Calculations on AlEt3 adsorbed on bare α-quartz SiO2(0001), closed by siloxane bridges (adsorbed as the whole molecule, 0.70 per square nanometre) with r2SCAN+rVV10 (remark: not checked against measurements; counts from the monomer, though the vapour can be largely dimers) yield an E_ads (negative for stable adsorption) of -0.68 eV.